With ωB97M-V//ωB97X-D3(BJ), we obtain for gaseous Pt(NH2)F5 a spin multiplicity of the ground state of 3.

Calculations on gaseous Fe(CO)4(NMe3)⁺ (cation of: tetracarbonyl(trimethylamine)iron) with ωB97M-V//ωB97X-D3(BJ) yield a ground-state spin multiplicity (2S + 1) of 2.

With ωB97M-V//ωB97X-D3(BJ), we obtain for gaseous Co(Si(OH)3)Cp (remark: a ground state's spin is unsure) a spin multiplicity of the ground state of 4.

With ωB97M-V//ωB97X-D3(BJ), we obtain for gaseous Ru(CO)4(py)⁺ (cation of: tetracarbonyl(pyridine)ruthenium) a ground-state spin multiplicity (2S + 1) of 2.